compound & symmetry & case & theory & result \\
\hline
BaSr2Sc2O6 & I4/mmm & (101) surface, 4.0 Å film & rigid-ion Morse (force field) & γ_surf 0.79 J m-2 \\
Co-Pt-Ni compound CoPtNi₂ & P4/mmm, #123 & - & PBEsol & elastic modulus C13 191.0 GPa; elastic modulus C33 332.1 GPa; elastic modulus C44 153.2 GPa; largest on-site spin moment 1.825 Bohr magnetons; ν_VRH 0.295 \\
Mn-Zn-Ga compound Mn₂ZnGa & Fm-3m, #225 & (110)-oriented surface, slab thickness = 8.3 Å & PET-OMat-S (machine-learned potential) & γ_surf 1.30 J m-2 \\
Sc4BiSe3 & Pmmm & neutral Se vacancy (site 1 of 2), 32-atom cell & PBEsol & N(E) within ~0.4 eV of E_F 0.593 states/eV per atom \\